Mo (Im-3m), vacancy-assisted Cu migration, on Mo's site, paired with a vacancy of Mo / RPBE on r2SCAN geometries (remark: not checked against measurements) / activation energy for migration in three dimensions: 1.21 eV / highest transition-state energy among the impurity hops, referenced to the ground-state impurity–vacancy complex: 0.45 eV / impurity–vacancy binding energy (positive if attractive): 0.22 eV
atomic Co adsorbed on Co/Si-terminated CoSi(100) / RPBE//rev-vdW-DF2 (remark: the same calculation in rev-vdW-DF2 missed its lab check) / formation energy against Co(s): 0.96 eV
polar orthorhombic (Pca2_1) ZrO2, La on 12.5% of cation sites, Si on 6.25% of cation sites, compensating O vacancies on 3.12% of O sites, stress-free, one quasi-random Zr26La4Si2O62 cell / r2SCAN+rVV10 (remark: not checked against measurements; the polar phase is strongly distorted) / mean high-frequency relative permittivity: 4.76
MoP (P-6m2), free-standing 1.75 nm thick (0001) film, 11 atomic layers, both faces P-terminated, 300 K, current along [1-100] / PBEsol on rescaled r2SCAN geometries (remark: not checked against measurements) / width-normalized ballistic conductance: 11.9 G₀/nm / ballistic Landauer conductance per cross-sectional area G/A: 0.530 ×10¹⁵ S/m² / Sharvin conductance per unit area relative to the bulk value: 0.856 / conductivity ratio σ/σ_bulk assuming equal, constant relaxation times: 0.524
W (Im-3m), random distribution of P on the W sublattice, 3.0 per 100 lattice sites, atoms at rest, averaged over directions / r2SCAN + Kubo-Greenwood on PBEsol geometries (remark: not checked against measurements; spin-orbit coupling, which is left out, would probably raise it) / residual electrical resistivity: 31.9 micro-ohm cm / specific residual resistivity of the defects ρ_0/c: 11 μΩ cm per % of sites
alpha-quartz SiO2 (P3221), interstitial Al / DD-RSH-CAM (remark: a lower state may be missing; a further charge may be stable; this method missed its lab check) / maximum stable charge state: 3 e
gaseous Mo(C4H6)(CO)4⁻, doublet, rearranged, anion of: (butadiene)tetracarbonylmolybdenum / ωB97X-D3(BJ) / zero-point vibrational energy: 3.231 eV
gaseous SnF4(CO), name: carbonyltetrafluorotin / binary-encounter-Bethe (BEB) theory on Hartree-Fock orbitals with an ωB97M-V threshold (remark: not checked against measurements; its ionization threshold is unsure) / total electron-impact ionization cross section Q_ion(15 eV): 0.0237 Å² / total electron-impact ionization cross section Q_ion(20 eV): 0.650 Å² / total electron-impact ionization cross section Q_ion(30 eV): 3.41 Å² / total electron-impact ionization cross section Q_ion(50 eV): 6.55 Å² / total electron-impact ionization cross section Q_ion(70 eV): 7.93 Å² / total electron-impact ionization cross section Q_ion(100 eV): 8.61 Å²
fluorinated monoclinic HfO2(-111), with 18.3 F per nm², O atom (bonded to Ru, and to Hf of the surface) of intact adsorbed RuO4, coverage 0.76 per nm² / HSE06 ΔSCF on r2SCAN+rVV10 geometries (remark: its lab check passed, but had no case like this; the surface is metastable, as it has a lower form; a bond of the surface opens; less sure, as electrons probably drifted into a level that the hole pulls down) / E_B(O 1s) (adsorbate-free surface E_vac = 0, calibrated to one experimental line): 539.15 eV / ΔE_B(O 1s) relative to the substrate line: 1.20 eV
dissociation of CH3NH2* into CH3NH* and H* on the Si-terminated TiSi(210) surface (lattice parameters b < c < a) / r2SCAN+rVV10//rev-vdW-DF2 (remark: the same calculation in rev-vdW-DF2 missed its lab check) / forward barrier E_a,fwd, referenced to the adsorbed reactant: 1.28 eV / E_TS relative to the gas-phase reactant: -0.19 eV
the aqueous cleavage of the Si-Cl bond of Si(OSiH3)(OH)2-Cl (a cluster model of SiO2 with leftover Cl) by HF2⁻, 3 further explicit waters, etchant at 1 mol/L, associative path / LC-ωPBE-D3(BJ)/SMD//B3LYP-D4 (remark: this method missed its lab check) / free energy of the pre-reaction complex with respect to the isolated reactants at 25 °C: 7.1 kJ mol⁻¹ / first transition-state free energy referenced to the reactants at infinite separation (silicon–fluorine bond formation, 25 °C): 36.8 kJ mol⁻¹ / ΔG(INT) vs. separated reactants (adduct, 25 °C): 9.5 kJ mol⁻¹ / Gibbs free energy of TS2 (Si–Cl bond cleavage) relative to the separated reactants at 25 °C: 17.3 kJ mol⁻¹ / product-complex free energy at 25 °C, referenced to the free reactants: -42.7 kJ mol⁻¹
pristine NiAl (110) facet, O atom (in Cl3MoO; bonded to Mo, and to Al of the surface) of reacted MoOCl4 (split into Cl3MoO (on Al and Ni) and Cl (on Al and Ni)), coverage 1.08 per nm² / r2SCAN ΔSCF on r2SCAN+rVV10 geometries (remark: its lab check passed, but had no case like this; other products may be lower) / O 1s XPS peak position on a Fermi-referenced binding-energy scale calibrated with one measured line: 530.16 eV
gas-phase dissociative electron attachment e⁻ + AcOMe → CH3OCO + CH3⁻, parent molecule: methyl acetate / CCSD(T)//ωB97X-D3(BJ) (remark: not checked against measurements) / 0 K thermochemical threshold energy: 3.96 eV
wurtzite AlN(0001) capacitor with short-circuited Ta(110) electrodes, 8 cation planes thick, bcc Ta strained to fit the film, abrupt single-domain model, planes counted from the interface that the polarization points away from / r2SCAN+rVV10 (remark: not checked against measurements) / layer-averaged cation Bader charge (cation layer 1): 2.39 e / layer-averaged cation Bader charge (cation layer 2): 2.40 e / layer-averaged cation Bader charge (cation layer 3): 2.40 e / layer-averaged cation Bader charge (cation layer 4): 2.40 e / layer-averaged cation Bader charge (cation layer 5): 2.40 e / layer-averaged cation Bader charge (cation layer 6): 2.40 e
the gas-phase ion-pair formation e⁻ + GaMe3(PH3) → GaMe3⁻ + PH3⁺ + e⁻ / r2SCAN-D4//ωB97X-D3(BJ) (remark: not checked against measurements) / 0 K thermochemical threshold energy: 10.05 eV
hydrogenated amorphous silicon carbonitride (SiCN:H) with 21% H (modelled as Si46N32C26H28), one NO molecule / transition-state theory on r2SCAN on r2SCAN+rVV10 geometries (remark: not checked against measurements; the glass is a bond-switching model; the search can miss sites where the gas takes an electron or reacts; for the intact gas, which may also react with the glass; may be too low, as a cell with no path isn't counted; uncertain by an order of magnitude or more; a real film may be far more permeable; in some cells the gas reacts beyond the saddle) / median log10 gas permeability over 3 cells (mol·m⁻¹·s⁻¹·Pa⁻¹, dilute limit, 25 °C): -36.5 / median log10 gas permeability over 3 cells (mol·m⁻¹·s⁻¹·Pa⁻¹, dilute limit, 200 °C): -28.8 / median log10 gas permeability over 3 cells (mol·m⁻¹·s⁻¹·Pa⁻¹, dilute limit, 400 °C): -24.9
a 6-atom Ti cluster on bare α-Al2O3(0001), lowest form found, unreacted with the surface / r2SCAN+rVV10 (remark: this method missed its lab check; the program warned about an electronic state) / energy per atom to break the cluster up completely into isolated adatoms on the surface: 0.65 eV / binding energy of one atom to the rest of the adsorbed cluster, relative to an isolated adatom (positive if bound): 0.90 eV / energy per atom relative to the bulk metal: 0.85 eV / cluster binding energy per atom with respect to atoms in vacuum (> 0 if bound): 4.02 eV / ΔE of fission into supported clusters of size 4 and 2: 1.03 eV / ΔE of fission into supported clusters of size 3 and 3: 0.71 eV
wurtzite GaN with Mg on 8.33% of the cation sites and O on 8.33% of the anion sites, stress-free, one quasi-random Ga44Mg4N44O4 cell / DFT-PBEsol (remark: the same calculation in r2SCAN+rVV10 missed its lab check) / in-plane optical dielectric constant (perpendicular to c): 5.65 / high-frequency dielectric constant parallel to the c axis: 5.82
Au at the Σ9 (221)[1-10] symmetric tilt grain boundary in fcc Cu, substituting for Cu 0.5 Å from the boundary plane, one solute atom per 0.77 nm² / DFT (r2SCAN) (remark: this method missed its lab check) / E_seg relative to a substitutional site in bulk Cu (negative if bound): -0.11 eV
the gas-phase ligand exchange Ru(C2H5)Cp(CO)2 + SiH2Cl2 → RuCpCl(CO)2 + SiH2ClCH2CH3 / transition-state theory with Eckart tunneling on ωB97M-V//ωB97X-D3(BJ) (remark: not checked against measurements; part of the path wasn't followed, so the barrier may be higher) / log₁₀[k_∞(100 °C)/(cm³ molec⁻¹ s⁻¹)]: -32.9 / log₁₀[k_∞(200 °C)/(cm³ molec⁻¹ s⁻¹)]: -29.2 / log₁₀[k_∞(300 °C)/(cm³ molec⁻¹ s⁻¹)]: -26.7 / log₁₀[k_∞(400 °C)/(cm³ molec⁻¹ s⁻¹)]: -25.0
SiH2Cl2* → SiH2Cl* + Cl* on Rh(211) / harmonic transition-state theory on optB88-vdW//rev-vdW-DF2 (remark: the same calculation in rev-vdW-DF2 missed its lab check on barriers; it probably has a faster way to split; the saddle is mainly another motion than the bond's breaking; further bonds break past the saddle) / log10 of the forward rate constant in s⁻¹ at 200 °C: 11.9 / log10 of the forward rate constant in s⁻¹ at 300 °C: 12.1 / log10 of the forward rate constant in s⁻¹ at 400 °C: 12.1 / log10 of the reaction probability per gas-surface collision at 300 °C: 0.0
Si(100)-(2×1) surface with every surface dimer terminated by one H per atom, etch step (*Si)2(*SiH)SiF + H2O2(g) → (*Si)2SiF(OH) + *SiH(OH) (H2O2 breaking the Si-Si dimer bond), 1.18 nm² cell / rev-vdW-DF2//r2SCAN+rVV10 (remark: r2SCAN+rVV10 missed its lab check on barriers; a higher saddle may lie on the way; a lower path may exist; a structure isn't fully relaxed; other bonds change too) / forward barrier measured from an intermediate: 1.87 eV / relative energy of the transition state, with the separated reactants as zero: 0.63 eV / reverse barrier from an intermediate: 6.06 eV
Cu native-oxide surrogate, Cu2O(100) with 5.6 bridging OH per square nanometer, reaction C6H6N* + H* → aniline at a full inhibitor layer of aniline (bound by aniline + OH* → C6H6N* + H2O; 4.2 per nm²), 1.43 nm² cell / transition-state theory on rev-vdW-DF2//r2SCAN+rVV10 (remark: r2SCAN+rVV10 missed its lab check on layers' densities and losses) / Arrhenius activation energy of the gaseous product's desorption step, 250 °C: 1.53 eV / log10[k_des(product) (s⁻¹)] at 250 °C: 3.7
RhAl (Pm-3m), carbon trapped by the rhodium vacancy, C next to 4 Al and 1 Rh, including the vacancy's formation, C taken from diamond, removed Rh referred to the pure element / DFT (r2SCAN) (remark: not checked against measurements) / dissolution energy neglecting zero-point vibrations: 5.14 eV
Sc-substituted wurtzite AlN (8.33% cation-site substitution), (0001) film at -2% biaxial strain, one quasi-random Al44Sc4N48 cell, single domain / DFT (r2SCAN) (remark: not checked against measurements) / piezoelectric modulus d33,f of a laterally clamped film along the surface normal: 3.27 pm/V
gas-phase ion-pair formation e⁻ + AcOMe → CH3OC(O)CH2⁺ (rearranged) + H⁻ + e⁻, parent molecule: methyl acetate / r2SCAN-D4//ωB97X-D3(BJ) (remark: not checked against measurements) / 0 K thermochemical threshold energy: 11.84 eV
CuAl (C2/m), random distribution of Cu on the Al sublattice, 6.0 per 100 lattice sites, or 12% of the Al sites / DFT-PBEsol / d_min(Al–Al): 2.75 angstrom / minimum interatomic distance r_min for Al-Cu pairs: 2.33 angstrom / d_min(Cu–Cu): 2.37 angstrom
B3 AlP, vacancy on the Al sublattice, charge -3, no free-carrier scattering / r2SCAN + T-matrix and Boltzmann transport (remark: this method missed its lab check on dopants that give free carriers; the defect's scattering is probably a little low; the change in the bonds probably reaches beyond the atoms calculated; a lower structure may have been missed; this charge state may not be the stable one) / defect density required to reduce the lattice thermal conductivity by 10% at 300 K: 4.5e+18 cm^-3 / defect density required to reduce the lattice thermal conductivity by 50% at 300 K: 6.4e+19 cm^-3
IrSi growth on Si-terminated IrSi(011) (unit cell with b < a < c) by thermal ALD with IrF6 dosed first and SiH4 second, doses: 10 Pa for 2 s then 100 Pa for 10 s, with 5 s purges / a mean-field microkinetic model on r2SCAN+rVV10//rev-vdW-DF2 (worse than guessing on published processes) (remark: this model missed its lab check; saturation is unsure, as dense layers rebuild the surface; a dose's limit may be the assumed depth at some temperatures) / T_low of the atomic layer deposition window, scanned from 50 to 400 °C: 125 °C / maximum deposition temperature within the ALD window, scanned from 50 to 400 °C: 125 °C
polar orthorhombic (Pca21) Hf0.5Zr0.5O2 with Gd on 6.25% of the cation sites and Ta on 6.25% of the cation sites, stress-free, one quasi-random Hf14Zr14Gd2Ta2O64 cell / hybrid DFT (HSE06) (remark: not checked against measurements) / lattice parameter a: 5.268 angstrom / lattice parameter b: 5.063 angstrom / lattice parameter c: 5.088 angstrom
RuAl (CsCl prototype) with Ru replaced by Mo at the Σ5 [001](310) STGB, 1.18 solute atoms per nm² / DFT-PBEsol (remark: not checked against measurements) / minimum E_seg with respect to an equivalent bulk RuAl site (negative if bound): -1.24 eV
wurtzite GaN with B on 4.17% of the cation sites, (0001) film at -2% biaxial strain, one quasi-random Ga46B2N48 cell, single domain / DFT-PBEsol (remark: the same calculation in r2SCAN+rVV10 missed its lab check) / piezoelectric modulus d33,f of a laterally clamped film along the surface normal: 1.13 pm/V